Calculated properties

Mn-Co-Sn compound MnCo<sub>2</sub>Sn<sub>3</sub> in #65 by DFT-r2SCAN → enthalpy of formation -0.01 eV per atom
lanthanum bismuth oxide La<sub>3</sub>BiO<sub>6</sub> in #148 by DFT-r2SCAN → relative mass loss Δm/m<sub>0</sub> for the first O<sub>2</sub> release step 3.3 %
Na<sub>2</sub>Sr(SO<sub>4</sub>)<sub>2</sub> in #166 by DFT-HSE06 → calculated band gap 7.40 eV
Ca<sub>2</sub>SbH in #63 by DFT-r2SCAN → enthalpy of formation -1.05 eV per atom
Hf3Co8Ga in R3m by DFT-r2SCAN → shear modulus G 57 GPa, E-modulus 156 GPa
GeMoO4 in I41md by r2SCAN+U → largest local moment 1.13 μ_B, saturation magnetisation μ_0M_s 0.37 T, min(E<sub>non</sub>-FM) − E<sub>FM</sub> 11 meV per magnetic atom
TiAu4 in I4/m, (121) surface by DFT-r2SCAN → work function 4.95 eV
lanthanum tin selenide La<sub>2</sub>SnSe<sub>5</sub> in #55 by DFT-HSE06 → calculated band gap 0.00 eV; vs lab value: La2SnSe5 (phase not stated): optical gap = 1.65 eV
AgCu2F6 in C2/m by r2SCAN+U → largest local moment 0.79 μ_B, saturation magnetisation μ_0M_s 0.00 T, min(E<sub>non</sub>-FM) − E<sub>FM</sub> -22 meV per magnetic atom
sodium tin fluoride NaSnF<sub>5</sub> in #15 by DFT-r2SCAN → calculated band gap 5.51 eV
half-Heusler ScPdSb in F-43m by the relaxation of a second structure type (r2SCAN) → calculated Kohn–Sham gap of the PbFCl-type polymorph relative to the original structure -0.33 eV, change in volume ΔV/V<sub>0</sub> upon adopting the PbFCl prototype structure -4.8 %
potassium manganese oxide K<sub>2</sub>MnO<sub>3</sub> in #63 by the RPA on the spins' coupling (on r2SCAN+U's orbitals) → energy of antiparallel relative to parallel spins in the random phase approximation -27 meV per magnetic atom
hafnium nickel phosphide Hf<sub>4</sub>Ni<sub>3</sub>P<sub>8</sub> in #115 by DFT-r2SCAN → average voltage vs. Li down to 0.05 V 0.59 V, Li storage capacity down to 0.05 V 542 mAh/g, ΔV/V<sub>0</sub> after Li uptake to a lower cutoff of 0.05 V 157 %
Sb3Se4 in C2/m by optB86b-vdW → enthalpy of formation -0.18 eV per atom
PdSeI2 in P-1 by optB86b-vdW → enthalpy of formation -0.17 eV per atom
Ba-La-Sn compound BaLaSn in #139 by DFT-r2SCAN → net spin moment 0.00 Bohr magnetons per atom